Simulation summary

We ran HSE06 on MgSr2BaSi2O8 (space group P-3m1) and found that its smallest HSE06 direct gap between the first and second conduction bands near the band edge (up to 5 eV) is 0.60 eV. We ran r2SCAN on a (110)-oriented Co3Fe surface (space group Pm-3m) and found that its surface formation energy is 2.70 J m⁻². We ran r2SCAN on Lu2Co2O7 (space group Fd-3m) and found that its mass per unit volume is 8.44 g/cm³, its energy above the lowest-energy combination of other phases is 13 meV atom⁻¹ and its E_coh is 5.83 eV per atom. When Al5C3N (space group P63mc) is calculated with r2SCAN+rVV10, the B0 is 177 GPa. When the (110) surface of ScMnPt2 (space group I4/mmm) (sites: 1) is calculated with RPA, on RPBE's structures, the H adsorption energy (RPA) is -0.32 eV. We ran the study of a defect in DD-RSH-CAM (with r2SCAN's lattice and size correction) on a native O interstitial in Ga3InO6 (space group P-1) and found that its EC − ED (DD-RSH-CAM) is 2.36 eV, its EA − E_VBM of the defect (DD-RSH-CAM) is 3.84 eV and its DD-RSH-CAM energy separation between the deepest defect level and the nearer of the VBM and CBM is 2.36 eV. We ran r2SCAN on NiTiY (space group P4/nmm) and found that its mass per unit volume is 5.59 g/cm³, its energy above the lowest-energy combination of other phases is -33 meV atom⁻¹, its E_coh is 4.79 eV per atom and its DOS at EF is 0.99 per eV per atom. When In5AuSe8 (space group Cmm2) (non-spin-polarized) is calculated with r2SCAN+rVV10, the heat of formation is -0.59 eV per atom. When a (001)-oriented Ca4CN4 surface (space group Pnma) is calculated with r2SCAN, the surface formation energy is 0.78 J m⁻². When FeSi-type ZrSb is calculated with r2SCAN, the magnetization M is 0.00 μ_B/atom. When InAg2BSe4 (space group I-4) is calculated with HSE06, the calculated direct band gap is 1.65 eV, the bandgap calculated with spin–orbit coupling (SOC) is 1.51 eV, the mass per unit volume is 5.80 g/cm³ and the energy above the lowest-energy combination of other phases is 30 meV atom⁻¹. When Ba24NiZr5O36 (space group P-3) is calculated with r2SCAN, the cell volume per atom is 18.2 Å³/atom.